Calculated properties

Zr3SnO8 [I-42m] by MS2 (remark: doubtful: it includes the strain energy of another functional's geometry) -> formation energy -3.08 eV per atom
TiNb3Co4Cu2 [Amm2] by PET-OMat-S (machine-learned potential) -> volume 14.0 Å³ per atom
CaY2O4 [Fd-3m] by HSE06+BSE -> refractive index at 589 nm with excitons 1.978
TaNb10 [C2/m], (100) surface plane, 16.2 Å thick film by PET-MAD-S 1.6 (machine-learned potential) -> surface energy 2.39 J/m²
Ti2Ag3 [I4/mmm] by N12 -> density of states within about 0.4 eV of the Fermi level 1.172 states/eV per atom, spin polarisation near the Fermi level 4.36 %, largest spin moment on one atom 0.380 μB
TiPtS4 [P-3m1], Al substituting for Pt (Al(Pt)), sublattice concentration 1/6 by optB88-vdW (remark: doubtful: it includes the strain energy of another functional's geometry) -> substitution energy -1.69 eV
auricupride (AuCu3), In substituting for Cu (In(Cu)), sublattice concentration 1/24 by SevenNet-l3i5 (machine-learned potential) -> substitution energy 0.11 eV
Pu2TaRh9 [P-3m1], (0001) surface plane, 6.8 Å thick film by r2SCAN meta-GGA -> mean distance to the nearest neighbour 2.695 Å, distance between the film's outermost nuclei 4.807 Å, shortest distance between two atoms 2.665 Å
Zr5O8 [R-3m] by MACE-MPA-0 (machine-learned potential) -> formation energy -2.98 eV per atom
Mn3B4 [Immm] by r2SCAN meta-GGA -> net magnetic moment 1.00 μB per atom
Sc3RuCo2Sn3 [P-62m] by PET-OMat-S (machine-learned potential) -> formation energy -0.49 eV per atom
InAl4Sb5 [I-4] by DFT (PBEsol) (remark: without LO-TO splitting) -> highest zone-center phonon frequency 308 cm⁻¹
Ta2Ru3Al [P4/mmm] by optB88-vdW -> density of states within about 0.2 eV of the Fermi level 0.810 states/eV per atom
SiSe2 [P21/c], Pd substituting for Si (Pd(Si)) (site 2 of 2), sublattice concentration 1/8 by HSE06+D3(BJ) -> net spin moment of the cell 0.000 μB, largest spin moment on one atom 0.000 μB
Y2RhZn6 [P-3m1] by DFT (PBEsol) -> volume 17.0 Å³ per atom
Mg3Ag3Zn2 [P-1], Pd substituting for Ag (Pd(Ag)) (8-fold site), sublattice concentration 1/12 by SOGGA11 -> density of states within about 0.4 eV of the Fermi level 0.271 states/eV per atom
YScIr [Pnma], (001) surface plane, 17.1 Å thick film by r2SCAN meta-GGA -> mean distance to the nearest neighbour 2.710 Å, distance between the film's outermost nuclei 16.19 Å, shortest distance between two atoms 2.611 Å
Fe2Si [P-3m1], Os substituting for Fe (next to 8 Fe), 1 in 24 by SCAN+rVV10 (remark: doubtful: it includes the strain energy of another functional's geometry) -> substitution energy 3.29 eV
Pd3Au12In [P4/mmm] by DFT (PBEsol) -> density of states within about 0.4 eV of the Fermi level 0.317 states/eV per atom
SrAuAg [P-6m2], (11-20) surface plane, 9.4 Å thick film by DFT (PBEsol) -> surface energy 0.86 J/m²
Ag2HgSiS4 [Pmn21], Sb substituting for Hg (Sb(Hg)), sublattice concentration 1/4 by r2SCAN meta-GGA -> lattice constant a 7.979 Å, lattice constant b 6.857 Å, lattice constant c 6.622 Å, mean distance from the doped site to its 4 nearest neighbours 2.820 Å, change in volume per atom 1.177 %
PtTeCl2 [P-1], 2D slab, 1-layer-thick film by HSE06 hybrid DFT -> electron affinity 5.28 eV
VNbO4 [I41/a], (001) surface plane, 7.6 Å thick film by BEEF-vdW -> work function 5.01 eV
Ti2MoGe2 [P4/mbm], (101) surface plane, 12.3 Å thick film by HSE12 -> density of states within about 0.2 eV of the Fermi level 0.339 states/eV per atom
In7AlPAs7 [Pmm2], neutral In-on-As antisite (In(As)) (site 7 of 7), 32 atoms/cell by HSE06 hybrid DFT (remark: doubtful: a missing or small moment may come from starting with too little spin, or none) -> net spin moment of the cell 0.000 μB, largest spin moment on one atom 0.000 μB
La2Au3Al4Si2 [Cmmm], neutral B interstitial, 33-atom cell by r2SCAN meta-GGA -> largest shift of a host atom 0.608 Å
Hf5TiC2N4 [P-3m1], neutral Ti-on-Hf antisite (Ti(Hf)) (site 2 of 3), 36 atoms/cell by optB88-vdW -> density of states within about 0.4 eV of the Fermi level 0.284 states/eV per atom
TaSSe [R3m], sheet, 4 layers by r2SCAN+D3(BJ) -> density of states within about 0.2 eV of the Fermi level 0.759 states/eV per atom
CrRh3 [Pm-3m], (111) surface plane, 6.5 Å thick film by DFT (PBEsol) -> work function 5.02 eV
BaSrMg2Si2 [P4mm] by HSEsol -> density of states within about 0.4 eV of the Fermi level 0.071 states/eV per atom
K4Sc2In2PO7 [P1], middle pair by MS-B86bl (remark: doubtful: it includes the strain energy of another functional's geometry) -> interaction energy of the pair (negative for attraction) -2.100 eV
Ca2VIr3 [P63/mmc], neutral Ca monovacancy (v(Ca)), 36 atoms/cell by DFT (PBEsol) -> density of states within about 0.4 eV of the Fermi level 0.771 states/eV per atom